Simulation summary

formula; symmetry; system; functional; remark; result
Zn2Cu3Ta; No. 123; -; r2SCAN; -; "lattice constant a 2.822 Å; lattice constant c 9.965 Å"
LaAuBi2; P4/nmm; Ag substituting for Au, 1 in 8; r2SCAN; -; "lattice constant a 4.676 Å; lattice constant c 10.33 Å; mean distance from the doped site to its 12 nearest neighbours 3.199 Å; change in volume per atom 0.179 %"
CsPH; No. 1; -; r2SCAN; -; "lattice constant a 5.545 Å; lattice constant b 6.468 Å; lattice constant c 6.609 Å"
CoCrO4 (cobalt chromate); No. 15; Nb_Cr, 1/6 substitution; r2SCAN; -; "lattice constant a 5.548 Å; lattice constant b 8.227 Å; lattice constant c 6.210 Å; mean distance from the doped site to its 4 nearest neighbours 1.846 Å; change in volume per atom 1.821 %"
CoRuTa; No. 194; -; r2SCAN; -; "lattice constant a 4.223 Å; lattice constant c 5.284 Å"
VY2PO8; No. 119; F_O (next to 1 P), 1/24 substitution; r2SCAN; -; "lattice constant a 7.039 Å; lattice constant c 6.200 Å; mean distance from the doped site to its nearest neighbour 1.623 Å; change in volume per atom 1.022 %"
In4P2AsSb; No. 38; S_As (site 1 of 2), doped with 12.5% sulfur; r2SCAN; -; "lattice constant a 4.331 Å; lattice constant b 8.650 Å; lattice constant c 24.50 Å; mean distance from the doped site to its 4 nearest neighbours 2.672 Å; change in volume per atom 0.268 %"
NiPtMoMn; No. 47; -; PBEsol; doubtful; "lattice constant a 3.556 Å; lattice constant b 3.723 Å; lattice constant c 3.898 Å; density 13.02 g/cm³; mean distance to the nearest neighbour 2.574 Å; mean distance from Mo to its 12 nearest neighbours 2.636 Å"
Hg4Cd4S5Te3; No. 6; Sb_Te (site 1 of 3), 1/6 substitution; r2SCAN; -; "lattice constant a 7.476 Å; lattice constant b 4.319 Å; lattice constant c 14.59 Å; mean distance from the doped site to its 4 nearest neighbours 2.740 Å; change in volume per atom -0.459 %"
wolframite-type scandium tantalate; -; Pt_Sc, 1/4 substitution; HSE06; -; "lattice constant a 4.789 Å; lattice constant b 5.722 Å; lattice constant c 5.100 Å; mean distance from the doped site to its 6 nearest neighbours 2.109 Å; change in volume per atom 0.188 %"
Ba2BiI; R-3m; -; r2SCAN; -; "lattice constant a 5.138 Å; lattice constant c 24.93 Å"
CuAuCs2Se2; No. 12; -; PBEsol; -; "lattice constant a 15.45 Å; lattice constant b 5.392 Å; lattice constant c 5.306 Å"
Mo2Si5C7; No. 160; P_Si (site 4 of 5), doped with 20% phosphorus; r2SCAN; -; "lattice constant a 3.076 Å; lattice constant c 55.87 Å; mean distance from the doped site to its 4 nearest neighbours 1.850 Å; change in volume per atom -1.098 %"
Cd4SiSe6; No. 9; Sb_Si, 1/4 substitution; r2SCAN; -; "lattice constant a 13.07 Å; lattice constant b 7.448 Å; lattice constant c 13.01 Å; mean distance from the doped site to its 4 nearest neighbours 2.572 Å; change in volume per atom 1.207 %"
Zn6AuNi; No. 123; -; r2SCAN; -; "lattice constant a 3.798 Å; lattice constant c 7.597 Å"
CuNiRu2; No. 10; Fe_Ni, 1/8 substitution; PBEsol; -; "lattice constant a 4.465 Å; lattice constant b 2.598 Å; lattice constant c 4.515 Å; mean distance from the doped site to its 12 nearest neighbours 2.595 Å; change in volume per atom 0.218 %"